[transition-state theory on rev-vdW-DF2//r²SCAN+rVV10] unpassivated clean GaN(10-10) surface, reaction SiH4(g) → SiH3* + H* (dissociative adsorption; SiH3 goes to the N atom and H to the Ga atom) at two bonded surface atoms (bare Ga and bare N), 1.32 nm² surface cell (remark: r2SCAN+rVV10 missed its lab check on barriers): log10 of the rate in s⁻¹ per unoccupied site for gas-phase reactant at 1 Torr crossing the barrier at 700 °C = 3.0, log10 of the rate in s⁻¹ per unoccupied site for gas-phase reactant at 1 Torr crossing the barrier at 900 °C = 3.0, log10 of the rate in s⁻¹ per unoccupied site for gas-phase reactant at 1 Torr crossing the barrier at 1100 °C = 3.0, base-10 logarithm of the rate constant (s⁻¹) at 700 °C, with the adsorbed state as the initial state = 10.5, base-10 logarithm of the rate constant (s⁻¹) at 900 °C, with the adsorbed state as the initial state = 10.7, base-10 logarithm of the rate constant (s⁻¹) at 1100 °C, with the adsorbed state as the initial state = 10.8
[ωB97X-D3(BJ)] gaseous In(NCO)2⁺, singlet, cation of: bis(isocyanato)indium: zero-point vibrational energy (ZPVE) = 0.728 eV, lowest harmonic vibrational frequency = 26 cm-1, maximum harmonic vibrational wavenumber = 2378 cm-1